DFT results

r2SCAN+D3(BJ)-ATM run on tetragonal strontium hafnate (space group I4/mcm, no. 140), scandium substitutional on strontium (Sc_Sr), on 1 of 6 sublattice sites finished: total spin moment m_s of the cell = 1 μ_B, highest spin magnetic moment among all atomic sites = 0.683 μ_B
DFT (r2SCAN) run on LaRh2CoGa4(11-20) surface (space group R-3m, no. 166), 10.4 Å thick finished: near-Fermi-level density of states (DOS, window half-width ≈ 0.2 eV) = 0.562 states/eV per atom